r²SCAN gives ordered Hf0.75Ti0.25N in Imm2 a density of states within about 0.2 eV of the Fermi level of 0.263 states/eV per atom.